Computed values

| compound | case | method | remark | result |
|---|---|---|---|---|
| (110) facet of RuAl, Al/Ru-terminated, with adsorbed PF₃ | simulation cell of 1.01 nm² in the surface plane | RPBE//rev-vdW-DF2 | not checked against measurements; a forced packing, past saturation | mean adsorption energy per adsorbate (negative if bound) (6.9 per nm²) -0.12 eV |
| an adlayer of PF3 on Pt(111) | 1.29 nm² cell | optB88-vdW//rev-vdW-DF2 | - | mean adsorption energy per adsorbate (negative if bound) (5.4 per nm²) -1.53 eV |
| NO/Rh(111) | simulation cell of 1.01 nm² in the surface plane | optB88-vdW//rev-vdW-DF2 | - | mean adsorption energy per adsorbate (negative if bound) (12.9 per nm²) -2.17 eV; mean adsorption energy per adsorbate (negative if bound) (15.9 per nm²) -1.80 eV |
| an adlayer of NH3 on Mo/Si-terminated tetragonal MoSi2(110) | 1.25 nm² cell | r²SCAN+rVV10//rev-vdW-DF2 | not checked against measurements; the program warned about an electronic state | mean adsorption energy per adsorbate (negative if bound) (5.6 per nm²) -0.90 eV |
| an adlayer of CH3 on Si-terminated HfSi(210) (axes b < c < a) | 1.07 nm² cell | rev-vdW-DF2 | not checked against measurements | mean adsorption energy per adsorbate (negative if bound) (10.3 per nm²) -1.66 eV; mean adsorption energy per adsorbate (negative if bound) (11.2 per nm²) -1.60 eV |
| NO/Ni(111) | simulation cell of 0.85 nm² in the surface plane | optB88-vdW//rev-vdW-DF2 | not checked against measurements; a forced packing, past saturation | mean adsorption energy per adsorbate (negative if bound) (16.5 per nm²) -1.73 eV |
| C₆H₆/Mo(321) | simulation cell of 1.11 nm² in the surface plane | rev-vdW-DF2 | not checked against measurements | mean adsorption energy per adsorbate (negative if bound) (0.9 per nm²) -2.47 eV; mean adsorption energy per adsorbate (negative if bound) (1.8 per nm²) -2.44 eV; mean adsorption energy per adsorbate (negative if bound) (2.7 per nm²) -1.99 eV; mean adsorption energy per adsorbate (negative if bound) (3.6 per nm²) -1.45 eV |
| PF₃/Ir(111) | simulation cell of 1.03 nm² in the surface plane | rev-vdW-DF2 | - | mean adsorption energy per adsorbate (negative if bound) (6.8 per nm²) -1.22 eV |
| adlayer of CO on Si-terminated PtSi(011) (axes b < a < c) | simulation cell of 1.58 nm² in the surface plane | optB88-vdW//rev-vdW-DF2 | not checked against measurements; at best metastable in rev-vdW-DF2; lies above a mixture of thinner and denser layers in rev-vdW-DF2 | mean adsorption energy per adsorbate (negative if bound) (10.1 per nm²) -0.32 eV |
| NH₃/Ru(10-11) | simulation cell of 0.93 nm² in the surface plane | rev-vdW-DF2 | - | mean adsorption energy per adsorbate (negative if bound) (1.1 per nm²) -1.22 eV; mean adsorption energy per adsorbate (negative if bound) (2.2 per nm²) -1.14 eV; mean adsorption energy per adsorbate (negative if bound) (3.2 per nm²) -1.06 eV; mean adsorption energy per adsorbate (negative if bound) (4.3 per nm²) -0.96 eV; mean adsorption energy per adsorbate (negative if bound) (5.4 per nm²) -0.85 eV; mean adsorption energy per adsorbate (negative if bound) (6.5 per nm²) -0.76 eV |
| AlF adlayer on Al-terminated Al₃Ta(110) | simulation cell of 1.4 nm² in the surface plane | optB88-vdW//rev-vdW-DF2 | not checked against measurements; lies above a mixture of thinner and denser layers in rev-vdW-DF2 | mean adsorption energy per adsorbate (negative if bound) (2.2 per nm²) -1.58 eV; mean adsorption energy per adsorbate (negative if bound) (4.3 per nm²) -1.67 eV |
| (110) facet of CoSi₂, Co/Si-terminated, with adsorbed PF₃ | simulation cell of 1.21 nm² in the surface plane | rev-vdW-DF2 | not checked against measurements; at best metastable in rev-vdW-DF2; a forced packing, past saturation | mean adsorption energy per adsorbate (negative if bound) (6.6 per nm²) -0.68 eV |
| an adlayer of AlF on Al-terminated Al3Ti(110) | 1.4 nm² cell | optB88-vdW//rev-vdW-DF2 | not checked against measurements; at best metastable in rev-vdW-DF2 | mean adsorption energy per adsorbate (negative if bound) (10.7 per nm²) -1.79 eV; mean adsorption energy per adsorbate (negative if bound) (12.9 per nm²) -1.63 eV |
| an adlayer of C2H4 on Al/Rh-terminated RhAl(110) | 1.01 nm² cell | RPBE//rev-vdW-DF2 | not checked against measurements; a forced packing, past saturation | mean adsorption energy per adsorbate (negative if bound) (6.9 per nm²) 0.50 eV; mean adsorption energy per adsorbate (negative if bound) (7.9 per nm²) 0.89 eV |
| NH₃ adlayer on the Si-terminated C49-TiSi₂(021) surface (a < c < b) | simulation cell of 1.36 nm² in the surface plane | RPBE//rev-vdW-DF2 | not checked against measurements | mean adsorption energy per adsorbate (negative if bound) (0.7 per nm²) -0.29 eV; mean adsorption energy per adsorbate (negative if bound) (3.7 per nm²) -0.06 eV; mean adsorption energy per adsorbate (negative if bound) (5.9 per nm²) 0.17 eV |
| adlayer of C₂H₄ on the Si-terminated (011) surface of MnP-type RhSi (lattice parameters b < a < c) | simulation cell of 1.58 nm² in the surface plane | optB88-vdW//rev-vdW-DF2 | not checked against measurements; a forced packing, past saturation | mean adsorption energy per adsorbate (negative if bound) (6.3 per nm²) -0.66 eV; mean adsorption energy per adsorbate (negative if bound) (7.6 per nm²) 0.31 eV |
| (100) facet of TiN, N/Ti-terminated, with adsorbed CO | simulation cell of 1.07 nm² in the surface plane | rev-vdW-DF2 | not checked against measurements | mean adsorption energy per adsorbate (negative if bound) (0.9 per nm²) -0.85 eV; mean adsorption energy per adsorbate (negative if bound) (3.7 per nm²) -0.85 eV; mean adsorption energy per adsorbate (negative if bound) (5.6 per nm²) -0.85 eV; mean adsorption energy per adsorbate (negative if bound) (7.5 per nm²) -0.84 eV; mean adsorption energy per adsorbate (negative if bound) (9.3 per nm²) -0.82 eV; mean adsorption energy per adsorbate (negative if bound) (11.2 per nm²) -0.79 eV |
| surface-bound NO on the mixed Ru/Si-terminated (110) plane of RuSi with the CsCl crystal structure | simulation cell of 0.97 nm² in the surface plane | rev-vdW-DF2 | not checked against measurements | mean adsorption energy per adsorbate (negative if bound) (12.3 per nm²) -1.36 eV |
| NH₃/Cu(111) | simulation cell of 0.9 nm² in the surface plane | RPBE//rev-vdW-DF2 | at best metastable in rev-vdW-DF2 | mean adsorption energy per adsorbate (negative if bound) (5.5 per nm²) 0.11 eV |
| (110) facet of NiAl, Al/Ni-terminated, with adsorbed NO | simulation cell of 0.94 nm² in the surface plane | r²SCAN+rVV10//rev-vdW-DF2 | not checked against measurements; the surface itself rearranges | mean adsorption energy per adsorbate (negative if bound) (8.5 per nm²) -1.78 eV |
| AlCl/Co(0001) | simulation cell of 0.85 nm² in the surface plane | optB88-vdW//rev-vdW-DF2 | not checked against measurements; lies above a mixture of thinner and denser layers in rev-vdW-DF2 | mean adsorption energy per adsorbate (negative if bound) (3.5 per nm²) -2.67 eV; mean adsorption energy per adsorbate (negative if bound) (4.7 per nm²) -2.70 eV |
| adlayer of iPr-dad on Co/Si-terminated CoSi(100) | 1.56 nm² cell, iPr-dad: 1,4-diisopropyl-1,4-diazabutadiene | r²SCAN+rVV10//rev-vdW-DF2 | not checked against measurements; the slab's lower magnetic state isn't used | mean adsorption energy per adsorbate (negative if bound) (1.3 per nm²) -3.13 eV; mean adsorption energy per adsorbate (negative if bound) (1.9 per nm²) -2.65 eV |
| γ-TiAl(110) (Al termination) with a NO adlayer | simulation cell of 1.37 nm² in the surface plane | r²SCAN+rVV10//rev-vdW-DF2 | not checked against measurements; at best metastable in rev-vdW-DF2; the energy of spin polarization is rev-vdW-DF2's; the slab's lower magnetic state isn't used | mean adsorption energy per adsorbate (negative if bound) (9.5 per nm²) -3.09 eV |
| Si-terminated TiSi(210) (unit cell with b < c < a) with an adsorbed layer of C₆H₆ | simulation cell of 1.95 nm² in the surface plane | RPBE//rev-vdW-DF2 | not checked against measurements | mean adsorption energy per adsorbate (negative if bound) (0.5 per nm²) 0.20 eV; mean adsorption energy per adsorbate (negative if bound) (1.0 per nm²) 0.22 eV; mean adsorption energy per adsorbate (negative if bound) (1.5 per nm²) 0.23 eV; mean adsorption energy per adsorbate (negative if bound) (2.1 per nm²) 0.24 eV; mean adsorption energy per adsorbate (negative if bound) (2.6 per nm²) 0.32 eV; mean adsorption energy per adsorbate (negative if bound) (3.1 per nm²) 0.34 eV |